Computed values

crystal & space group & system & theory & remark & result \\
\hline
an extra Cu atom in amorphous Na2Si2O5 & - & charge -1, Fermi level at mid-gap, mean over cells' lowest sites & HSE06 on r²SCAN geometries & not checked against measurements; a learned potential made the glass & solution energy relative to an isolated Cu atom 0.75 eV \\
Cu atom inserted into amorphous ZnSnO3 & - & +1 charge state, Fermi level at the middle of the gap, averaged over supercells using the most stable site in each & r²SCAN+rVV10 on r²SCAN geometries & not checked against measurements; a learned potential made the glass & solution energy relative to bulk Cu -0.41 eV; solution energy relative to an isolated Cu atom -4.55 eV \\
Al2O3 in the amorphous state & - & one H2 molecule, energetically preferred site in one glass model, centered 2.61 Å from the nearest atom of the unperturbed network, closest approach H–O at 2.32 Å & r²SCAN on r²SCAN+rVV10 geometries & not checked against measurements; a learned potential made the glass & E_sol (vs. free gas, < 0 if bound) 0.13 eV \\
Ni & Fm-3m & vacancy-trapped chlorine, ferromagnetic host, chlorine adjacent to 12 nickel atoms, counting the energy to form the vacancy, supplied by HCl giving off H2 & RPBE & not checked against measurements & solution energy without ZPE correction 3.44 eV; ZPE-corrected solution energy 3.41 eV \\
TaSi2 & P6222 & Zn substitutional on Si & RPBE on r²SCAN geometries & not checked against measurements & solution energy of Zn relative to bulk Zn and bulk Si 0.65 eV \\
HfN & Fm-3m & Ta substitutional on Hf, chemical potentials bounded by the elemental phases or spontaneous vacancy formation, competing compounds not considered & PBEsol on r²SCAN geometries & not checked against measurements & solution energy of Ta under Hf-rich conditions, relative to bulk Ta 1.25 eV; solution energy of Ta under N-rich conditions, relative to bulk Ta -0.65 eV \\
Si4O5N2 in the amorphous state & - & one Xe atom, energetically preferred site in one glass model, centered 2.12 Å from the nearest atom of the unperturbed network, closest approach Xe–O at 3.06 Å & PBE0-D3(BJ) on r²SCAN+rVV10 geometries & not checked against measurements; a learned potential made the glass; bonds of the glass change & E_sol (vs. free gas, < 0 if bound) 0.24 eV \\
NiSi & Pnma & Ti on Ni's site & PBEsol on r²SCAN geometries & not checked against measurements & solution energy of Ti relative to bulk Ti and bulk Ni 1.43 eV \\
AlCo & Pm-3m & one B atom captured by the Co monovacancy, B coordination: 8 Al + 6 Co, vacancy E_f included, reference states: α-B (rhombohedral) and pure Co & PBEsol on rescaled r²SCAN geometries & not checked against measurements; run without spin, though r2SCAN would give the crystal moments & solution energy without ZPE correction 2.97 eV \\
Al3Sc & Pm-3m & Fe on Sc's site & PBEsol on r²SCAN geometries & not checked against measurements & solution energy of Fe relative to bulk Fe and bulk Sc 2.47 eV \\
MoC & P-6m2 & Cu on C's site & PBEsol on r²SCAN geometries & not checked against measurements & solution energy of Cu relative to bulk Cu and diamond 5.54 eV \\
IrO2 & P42/mnm & Al on Ir's site, rich limits set by the pure elements or spontaneous vacancies, ignoring other compounds & PBEsol on r²SCAN geometries & not checked against measurements & solution energy of Al under Ir-rich conditions, relative to bulk Al -5.49 eV; solution energy of Al under O-rich conditions, relative to bulk Al -8.14 eV \\